Simulation summary

LAK on r2SCAN geometries gives an H atom (neighbours Ga at 1.63 Å (which has 4 O); nearest O at 2.54 and 2.67 Å) at an O vacancy holding one H (charge +1; as H on metal; the missing O was bonded to 1 In and 2 Ga; nearest metals Ga at 1.6 Å, In at 2.5 Å, Ga at 2.8 Å, Ga at 2.8 Å and In at 3.2 Å) in amorphous In-Ga-Zn-O (In:Ga:Zn = 2:3:1) (remark: such values missed their lab check, which had only other elements; a learned potential made the glass; includes a lasting rearrangement of the glass) a nuclear quadrupole coupling constant C_Q of ²H of 0.066 MHz and an EFG asymmetry parameter η of 0.06.
DFT-r2SCAN gives an H atom (neighbours Zn at 1.67 Å (which has 3 O), In at 1.97 Å (6 O); nearest O at 2.64 and 2.68 Å) at interstitial H (charge -1; as H on metal; nearest metals Zn at 1.7 Å, In at 2.0 Å, Zn at 2.8 Å, In at 3.3 Å and Zn at 3.4 Å) in amorphous In-Ga-Zn-O (In:Ga:Zn = 1:1:4) (remark: such values missed their lab check, which had only other elements; a learned potential made the glass; usually not the lowest form at this charge) a nuclear quadrupole coupling constant C_Q of ²H of 0.065 MHz and an EFG asymmetry parameter η of 0.14.